Simulation summary

gas-phase reaction B(OMe)3 → BH(OMe)2 + HCHO
functional: r2SCAN-D4//PBE0-D3(BJ)
remark: not checked against measurements
enthalpy of activation at 298 K (one step): 295.4 kJ/mol

cyclo[CH<sub>2</sub>CH<sub>2</sub>CHCHCH]* → CpH* + H* on Al-terminated RuAl(100)
functional: rev-vdW-DF2
remark: not checked against measurements
reaction energy E<sub>rxn</sub>, non-interacting separate adsorbates: 0.11 eV